Calculated properties

CuTe (space group P6₃/mmc) by MACE-MPA-0 (machine-learned potential) (remark: doubtful: it includes the strain energy of another functional's geometry) -> ΔE relative to Pmmn 99.15 meV/atom
CdZn₂Te₃ (space group Cm), ordering with Cm symmetry, 44% of pairs unlike by PBE+D3(BJ) -> theoretical electronic band gap 0.78 eV
HgGaSSe (space group R3m), same cell size and shape as InGaSSe by LDA -> mean density of states in a window of roughly ±0.2 eV centred on EF 0.554 states/eV per atom
Ge2SSe (space group Pmn21) by rVV10 (remark: without LO-TO splitting) -> highest Γ-point phonon frequency 287 cm^-1
MnCrS₂Br₂, isolated sheet by GGA-PBEsol -> magnetic moment 1.15 μ_B/atom
LaBiFe₂O₆ (space group P4/mmm) by MACE-MPA-0 (machine-learned potential) (remark: without LO-TO splitting) -> highest Γ-point phonon frequency 601 cm^-1
cooperite (PtS), +3% biaxial strain parallel to (100), zero out-of-plane strain by rev-vdW-DF2 (remark: without LO-TO splitting) -> highest Γ-point phonon frequency 412 cm^-1
CsCdSb (space group P4/nmm) by PET-OMAD-S (machine-learned potential) -> frequency of the lowest Γ-point optical mode (negative values denote imaginary frequencies) 38.40 cm^-1